Simulation summary

According to r2SCAN+U, CaCo3V4O12 in P1 has a rms displacement at 298 K (V, a) of 0.060 Å, a rms displacement at 298 K (V, b) of 0.062 Å, a rms displacement at 298 K (V, c) of 0.062 Å, a rms displacement at 298 K (O, a) of 0.077 Å, a rms displacement at 298 K (O, b) of 0.078 Å and a rms displacement at 298 K (O, c) of 0.079 Å.
According to r2SCAN meta-GGA, MnRh2Te2Se2 in C2/m has a rms displacement at 298 K (Te, a) of 0.091 Å, a rms displacement at 298 K (Te, b) of 0.080 Å, a rms displacement at 298 K (Te, c) of 0.080 Å, a rms displacement at 298 K (Se, a) of 0.090 Å, a rms displacement at 298 K (Se, b) of 0.083 Å and a rms displacement at 298 K (Se, c) of 0.083 Å.
According to r2SCAN+U, trigonal ZnCoIrO6 in P-31c has a rms displacement at 298 K (O, c) of 0.079 Å and a rms displacement at 298 K (O, perpendicular to c) of 0.073 Å.
According to r2SCAN meta-GGA, orthorhombic LiCdPO4 in Pna2_1 has a rms displacement at 298 K (P, a) of 0.079 Å, a rms displacement at 298 K (P, b) of 0.075 Å, a rms displacement at 298 K (P, c) of 0.080 Å, a rms displacement at 298 K (O, a) of 0.101 Å, a rms displacement at 298 K (O, b) of 0.094 Å and a rms displacement at 298 K (O, c) of 0.103 Å.
At the r2SCAN+rVV10 level, monoclinic Er(OH)2Cl in P2_1/m shows a rms displacement at 298 K (H, a) of 0.166 Å, a rms displacement at 298 K (H, b) of 0.183 Å, a rms displacement at 298 K (H, c) of 0.125 Å, a rms displacement at 298 K (Cl, a) of 0.114 Å, a rms displacement at 298 K (Cl, b) of 0.097 Å and a rms displacement at 298 K (Cl, c) of 0.094 Å.
According to r2SCAN meta-GGA, monoclinic BiRuSe in P2_1/c has a rms displacement at 298 K (Se, a) of 0.065 Å, a rms displacement at 298 K (Se, b) of 0.064 Å and a rms displacement at 298 K (Se, c) of 0.064 Å.
According to r2SCAN+U, UGeO4 in I41/a has a rms displacement at 298 K (U, c) of 0.062 Å, a rms displacement at 298 K (U, perpendicular to c) of 0.060 Å, a rms displacement at 298 K (Ge, c) of 0.068 Å, a rms displacement at 298 K (Ge, perpendicular to c) of 0.056 Å, a rms displacement at 298 K (O, c) of 0.083 Å and a rms displacement at 298 K (O, perpendicular to c) of 0.079 Å.
According to r2SCAN meta-GGA, monoclinic BaLaZrN3 in P2_1/m has a rms displacement at 298 K (Zr, a) of 0.073 Å, a rms displacement at 298 K (Zr, b) of 0.063 Å, a rms displacement at 298 K (Zr, c) of 0.064 Å, a rms displacement at 298 K (N, a) of 0.086 Å, a rms displacement at 298 K (N, b) of 0.099 Å and a rms displacement at 298 K (N, c) of 0.094 Å.
At the r2SCAN+U level, NaFe3(SO4)2(OH)6 in C2 shows a rms displacement at 298 K (O, a) of 0.104 Å, a rms displacement at 298 K (O, b) of 0.106 Å and a rms displacement at 298 K (O, c) of 0.105 Å.
At the r2SCAN+rVV10 level, trigonal TlSb3F18 in P-3 shows a rms displacement at 298 K (Tl, c) of 0.097 Å, a rms displacement at 298 K (Tl, perpendicular to c) of 0.120 Å, a rms displacement at 298 K (Sb, c) of 0.112 Å, a rms displacement at 298 K (Sb, perpendicular to c) of 0.126 Å, a rms displacement at 298 K (F, c) of 0.152 Å and a rms displacement at 298 K (F, perpendicular to c) of 0.164 Å.
At the r2SCAN meta-GGA level, alpha-Li2MnSnS4 shows a rms displacement at 298 K (Sn, a) of 0.106 Å, a rms displacement at 298 K (Sn, b) of 0.110 Å, a rms displacement at 298 K (Sn, c) of 0.107 Å, a rms displacement at 298 K (S, a) of 0.120 Å, a rms displacement at 298 K (S, b) of 0.119 Å and a rms displacement at 298 K (S, c) of 0.118 Å.
At the r2SCAN meta-GGA level, beta-GaO(OH) in Pmn2_1 shows a rms displacement at 298 K (H, a) of 0.134 Å, a rms displacement at 298 K (H, b) of 0.113 Å and a rms displacement at 298 K (H, c) of 0.116 Å.
According to r2SCAN meta-GGA, hexagonal Sr5V3O13 in P6_3/m has a rms displacement at 298 K (Sr, c) of 0.085 Å, a rms displacement at 298 K (Sr, perpendicular to c) of 0.102 Å, a rms displacement at 298 K (V, c) of 0.079 Å, a rms displacement at 298 K (V, perpendicular to c) of 0.080 Å, a rms displacement at 298 K (O, c) of 0.129 Å and a rms displacement at 298 K (O, perpendicular to c) of 0.126 Å.
According to r2SCAN meta-GGA, CaAgP in Pnma has a rms displacement at 298 K (P, a) of 0.088 Å, a rms displacement at 298 K (P, b) of 0.082 Å and a rms displacement at 298 K (P, c) of 0.086 Å.
At the r2SCAN+U level, orthorhombic BaDy2MnO5 in Pnma shows a rms displacement at 298 K (Ba, a) of 0.088 Å, a rms displacement at 298 K (Ba, b) of 0.086 Å, a rms displacement at 298 K (Ba, c) of 0.099 Å, a rms displacement at 298 K (Dy, a) of 0.060 Å, a rms displacement at 298 K (Dy, b) of 0.063 Å and a rms displacement at 298 K (Dy, c) of 0.064 Å.
At the r2SCAN meta-GGA level, monoclinic BaNi2S4 in P2_1/m shows a rms displacement at 298 K (Ba, a) of 0.099 Å, a rms displacement at 298 K (Ba, b) of 0.104 Å, a rms displacement at 298 K (Ba, c) of 0.106 Å, a rms displacement at 298 K (Ni, a) of 0.080 Å, a rms displacement at 298 K (Ni, b) of 0.080 Å and a rms displacement at 298 K (Ni, c) of 0.096 Å.